First-principles data

When BeCN2 [Pc] is calculated with r²SCAN, the high-frequency dielectric constant ε_∞ (r2SCAN) is 4.26.
We ran r2SCAN, from the optical spectrum on intermetallic SrCa3Pt [#38] and found that its intraband plasma frequency is 2.84 eV.
We ran r²SCAN on sodium magnesium antimonide (NaMgSb) [#129] and found that its static dielectric constant is 15.4.
When bismuth nickel sulfide (BiNi3S3) [#5] is calculated with r2SCAN, from the Fermi surface, the mean plasma energy ħω_p is 1.81 eV.
We ran r2SCAN+rVV10 on rubidium protactinium chloride (RbPaCl6) [#148] and found that its frequency of the highest optical mode at q = 0 neglecting LO–TO splitting is 341 1/cm, its absolute Raman efficiency of the dominant line in the 120–400 cm⁻¹ window is 360.9 10⁻⁹ per cm and steradian, its Raman efficiency summed over all non-longitudinal modes between 120 and 400 cm⁻¹ is 863.3 10⁻⁹ per cm and steradian and its peak area of the strongest Raman mode in the 120–400 cm⁻¹ region normalized to the area of the entire spectrum is 41 %.
We ran r²SCAN on tungsten oxide (WO3) [#221] and found that its density is 7.04 g/cm3, its energy relative to competing phases is 45 meV/atom and its cohesion energy is 6.39 eV atom⁻¹. When WO3 (P21/c) is measured, the density is 7.16 g/cm³ (crystalline, approximate) and the cohesive energy is 2439.8 kJ/mol (enthalpy of atomisation at 298.15 K).
When BiSI [#156] is calculated with a calculation of effective masses (r2SCAN on HSE06+D3's structure, without spin-orbit coupling), the m_h* along the lightest direction is 0.77 m_e, the m_h* along the heaviest direction is 1.06 m_e, the energy separation between the highest and second-highest valence bands at the VBM k-point is 0.62 eV, the minimum interband spacing to the next-higher band over near-edge electron states is 0.62 eV and the closest approach in energy of the top valence band to the next lower band around the VBM is 0.45 eV.
We ran r²SCAN on NaLiCdO2 [P3m1] (remark: or more) and found that its splitting between the lowest and next conduction bands at the conduction band minimum is 5.00 eV and its minimum interband spacing to the next-higher band over near-edge electron states is 5.00 eV.
When intermetallic LaNi2 [#141] is calculated with r²SCAN (remark: the magnetic order is undecided), the max. atomic moment is 0.14 Bohr magnetons, the μ_0M is 0.04 T, the absolute spin polarisation at the Fermi level is 13 % and the ferromagnetic stabilization energy relative to the lowest competing magnetic order is 0.4 meV per magnetic atom.
When NbO2F [#123] is calculated with r2SCAN+rVV10 (remark: without LO-TO splitting), the maximum zone-center phonon frequency (no LO-TO splitting) is 477 1/cm.
We ran r2SCAN, from the optical spectrum on intermetallic Ta2Nb3 [#69] and found that its intraband plasma frequency is 8.08 eV.
When NaOH·H2O [#9] is calculated with GGA-PBEsol, the heat of formation is -1.27 eV atom⁻¹. As measured, NaOH(H2O) (Pbca) has a formation enthalpy of -732.7 kJ/mol (298 K).
When Tl2SeO3 [#12] is calculated with HSE, the computed minimum vertical gap between the valence and conduction bands is 3.51 eV.
We ran r²SCAN on intermetallic CaAuAl [#62] and found that its solar absorptance α_s (flat surface) is 37 %, its −ε′/ε″ (300 nm) is 0.31, its reflectivity at 300 nm is 39 % and its visible light transmittance of a film 10 nm thick is 31 %.
When lithium silicide (Li2Si) [#166] is calculated with r2SCAN+rVV10, the net transport spin polarization along the majority-spin direction is 0.0 %, the root-mean-square Fermi speed ⟨v_F²⟩^(1/2) is 8.11 10⁵ m/s, the lowest Drude plasma frequency in any crystal direction is 2.46 eV, the resistivity–mean free path product is 23.0 10⁻¹⁶ Ω m², the ρλ along the best axis is 17.4 10⁻¹⁶ Ω m² and the ρ × λ (worst-case axis) is 64.6 10⁻¹⁶ Ω m².
We ran r2SCAN+D4 on (HF)2(ClF3) [Cm] and found that its heat of formation is -1.15 eV atom⁻¹.
We ran HSE on Li3(CN2)(OCN) [#156] and found that its ε_inf is 2.44, its min. optical phonon freq. (Γ point) is -23 1/cm and its maximum phonon frequency ω_max at Γ (with NAC) is 2384 1/cm.
When BiSbCl2 [C2/m] is calculated with HSE, the computed minimum vertical gap between the valence and conduction bands is 1.03 eV.
We ran r²SCAN on calcium gold antimonide (Ca2AuSb) [#225] and found that its heat of formation is -1.03 eV atom⁻¹.
We ran PBEsol, from the optical spectrum on yttrium ruthenium boride (YRu3B2) [#191] (wavelength: 633, thickness: 10) and found that its intraband plasma frequency is 4.53 eV.
When half-Heusler ZrRhBi is calculated with GGA-PBEsol, the αK_T (PBEsol, 300 K) is 3.17 MPa/K and the magnitude of the PBEsol isochoric thermal pressure coefficient γ_V at room temperature is 3.17 MPa/K.
When potassium antimonide (KSb) [#88] (temperature: 300) is calculated with Boltzmann equation in PET-MAD, on a structure that the potential relaxed and DFT didn't, the average phonon thermal conductivity at room temperature from Boltzmann transport with an ML potential is 0.51 W/(m·K), the highest principal lattice thermal conductivity at room temperature from the Peierls–Boltzmann equation with a machine-learned force field is 0.62 W/(m·K), the lowest directional lattice thermal conductivity at room temperature from the Boltzmann transport equation with a machine-learning interatomic potential is 0.46 W/(m·K), the lattice thermal conductivity anisotropy ratio κ_max/κ_min at room temperature (BTE, machine-learned potential) is 1.34, the average isotopically pure lattice thermal conductivity at room temperature (BTE, machine-learning potential) is 0.51 W/(m·K) and the MLIP-BTE average phonon linewidth normalized by frequency at room temperature is 4.0 %.
We ran GGA-PBEsol on strontium hafnium sulfide (SrHf3S6) [#12] (wavelength: 633, thickness: 10) and found that its lowest plasma energy E_p over electric-field directions is 1.10 eV, its transparency bandwidth above the lowest plasmon energy is 0.67 eV, its reflectivity at 633 nm is 17 %, its −ε′/ε″ (633 nm) is 0.00, its CIE L* is 58 and its color coordinate a* is -11.
When Ra2TiO4 [P21/c] is calculated with r²SCAN, the density is 7.05 g/cm3, the energy relative to competing phases is -49 meV/atom and the cohesion energy is 5.90 eV atom⁻¹.